{"formula": "β-Si3N4(0001) functionalized with NH2 at 6.0/nm² and NH at 6.0/nm²", "case": "band of the bend of NH bonded to two Si (mixed with the torsion of NH2 bonded to Si; the 3rd highest in wavenumber of 3 such; one mode per cell) at the reacting site before the step N-HfCl3* + NH3 → N-HfCl2(NH2)* + HCl (earlier: HfCl4 binds at N-H and loses Cl as HCl), 1.5 nm² surface cell", "xc": "PBEsol", "remark": "not checked against measurements; rough, from few k-points", "IR intensity per cell summed over both in-plane directions [km/mol]": 19}
{"formula": "(101)-oriented α-cristobalite SiO2 with 2.4 O–TMS and 2.4 OH surface groups per 100 Å²", "case": "band of the antisymmetric deformation of CH3 bonded to Si (4 modes per cell) at the reacting site before the step O-H* + SiMe3(NMe2) → O-SiMe3* + HNMe2, 1.6 nm² surface cell", "xc": "PBEsol", "remark": "not checked against measurements; one of several forms of this termination", "absolute IR intensity A per cell (E-field perpendicular to the surface) [km/mol]": 3.8}
{"formula": "hydroxylated m-ZrO2(001) with 7.5 bridging OH/nm²", "case": "band of the antisymmetric Zr-O stretch of O bonded to Hf and two Zr (mixed with the skeletal bend at Hf bonded to three Cl and three O; one mode per cell) at the reacting site after the step O-H* + HfCl4 → O-HfCl3* + HCl, 1.1 nm² surface cell", "xc": "rev-vdW-DF2", "remark": "not checked against measurements; the product may have lower forms; less sure, as it couples to atoms that were held", "absolute IR intensity A per cell (E-field perpendicular to the surface) [km/mol]": 9.6}
{"formula": "Al(111) (clean)", "case": "band of the C-C stretch of CH3 bonded to C (mixed with the C-C stretch of C bonded to three C and Ru; the lower in wavenumber of 2 such; one mode per cell) at the reacting site after the step Ru(dmbd)(CO)3 → Ru(dmbd)(CO)2* + CO* (dmbd = 2,3-dimethylbutadiene), 1.1 nm² surface cell", "xc": "r²SCAN+rVV10", "remark": "not checked against measurements; the product may have lower forms", "absolute IR intensity A per cell (E-field perpendicular to the surface) [km/mol]": 0.7}
{"formula": "hydroxylated α-Al2O3(0001), with 15.3 bridging OH per nm²", "case": "band of the antisymmetric C-H stretch of CH3 bonded to C (2 modes per cell) at the reacting site after the step O-H* + Ru(EtCp)2 → O-Ru(EtCp)* + EtCpH, 1.4 nm² cell", "xc": "r²SCAN+rVV10", "remark": "not checked against measurements; the product may have lower forms", "absolute IR intensity A per cell (E-field perpendicular to the surface) [km/mol]": 12}
{"formula": "Ir(111) (clean)", "case": "band of the antisymmetric C-H stretch of CH3 bonded to N (the 3rd highest in wavenumber of 3 such; 3 modes per cell) at the reacting site after the step Hf(NMe2)4 → Hf(NMe2)3* + NMe2*, 1.0 nm² surface cell", "xc": "rev-vdW-DF2", "remark": "not checked against measurements; the product may have lower forms", "absolute IR intensity A per cell (E-field perpendicular to the surface) [km/mol]": 17}
{"formula": "hydroxylated (-111)-oriented monoclinic HfO2 surface with 2.3 × 10¹⁴ terminal and 2.3 × 10¹⁴ bridging OH per cm²", "case": "band of the bend of OH bonded to two Hf (the 4th highest in wavenumber of 7 such; one mode per cell) at the reacting site before the step O-H* + O-Hf(OH)3* → (O)2Hf(OH)2* + H2O (earlier: HfCl4 binds at O-H and loses Cl as HCl, then H2O replaces the grafted group's Cl with OH, releasing HCl (three times)), 1.3 nm² surface cell", "xc": "r²SCAN+rVV10", "remark": "not checked against measurements", "absolute IR intensity A per cell (E-field perpendicular to the surface) [km/mol]": 69}
{"formula": "bare Mo(110)", "case": "band of the umbrella of CH3 bonded to Si (one mode per cell) at the reacting site before the step F* + SiMe3* → SiMe3F (earlier: SiMe3F dissociates at its bond to F), 1.1 nm² cell", "xc": "PBEsol", "remark": "not checked against measurements", "absolute IR intensity A per cell (E-field perpendicular to the surface) [km/mol]": 2.5}
{"formula": "bare Si(001) slab with the (2×1) reconstruction", "case": "band of the symmetric Ge-Si stretch of SiH2 bonded to two Ge (one mode per cell) at the reacting site after the step SiH2(g) → SiH2* (at neighbouring atoms of two dimers in one row (bare Ge and bare Ge)), 2.4 nm² surface cell", "xc": "r²SCAN+rVV10", "remark": "not checked against measurements; the product may have lower forms; less sure, as it couples to atoms that were held", "absolute IR intensity A per cell (E-field perpendicular to the surface) [km/mol]": 0.4}
{"formula": "bare Ru(0001)", "case": "band of the bend of CH bonded to two C and Ru (the 6th highest in wavenumber of 7 such; 3 modes per cell) at the reacting site after the step RuCp2 → Ru(C5H5)* + C5H5*, 1.0 nm² cell", "xc": "r²SCAN+rVV10", "remark": "not checked against measurements; the product may have lower forms", "absolute IR intensity A per cell (E-field perpendicular to the surface) [km/mol]": 0.1}
{"formula": "Rh(111) (clean)", "case": "band of the Rh-O stretch of O bonded to C and Rh (one mode per cell) at the reacting site after the step CoCp(CO)2 → Co(C5H5)(CO)* + CO*, 1.0 nm² surface cell", "xc": "r²SCAN+rVV10", "remark": "not checked against measurements; the product may have lower forms", "absolute IR intensity A per cell (E-field perpendicular to the surface) [km/mol]": 0.3}
{"formula": "amorphous InGaZnO4 slab bearing 6.9 OH per square nanometer of surface", "case": "band of the W-F stretch of F bonded to W (the higher in wavenumber of 2 such; one mode per cell) at the reacting site after the step O-H* + O-WF5* → (O)2WF4* + HF (earlier: WF6 binds at O-H and loses F as HF), 1.2 nm² surface cell", "xc": "rev-vdW-DF2", "remark": "not checked against measurements; one small patch, and a learned potential made the glass; the product may have lower forms", "absolute IR intensity A per cell (E-field perpendicular to the surface) [km/mol]": 110}
{"formula": "clean Ge(001)-2×1", "case": "band of the scissor of SiH2 bonded to C and Ge (one mode per cell) at the reacting site after the step SiH3CH3(g) → SiH2CH3* + H* (at the two atoms of one dimer (bare Ge and bare Ge)), 2.6 nm² cell", "xc": "PBEsol", "remark": "not checked against measurements; the product may have lower forms", "absolute IR intensity A per cell (E-field perpendicular to the surface) [km/mol]": 2.1}
{"formula": "hydrogen-terminated Si0.5Ge0.5(100) (2×1 reconstruction, one hydrogen atom at each end of every dimer)", "case": "band of the symmetric C-H stretch of CH3 bonded to N (2 modes per cell) at the reacting site after the step Si-H* + Hf(NEtMe)4 → Si-Hf(NEtMe)3* + HNEtMe, 1.2 nm² surface cell", "xc": "rev-vdW-DF2", "remark": "not checked against measurements; one random arrangement of the alloy; the product may have lower forms", "absolute IR intensity A per cell (E-field perpendicular to the surface) [km/mol]": 4.7}
{"formula": "hydroxylated bixbyite Y2O3(111), with 3.1 bridging OH per nm²", "case": "band of the O-H stretch of OH bonded to three Y (one mode per cell) at the reacting site before the step O-H* + SiMe3(NMe2) → O-SiMe3* + HNMe2, 1.9 nm² cell", "xc": "PBEsol", "remark": "not checked against measurements", "absolute IR intensity A per cell (E-field perpendicular to the surface) [km/mol]": 7.5}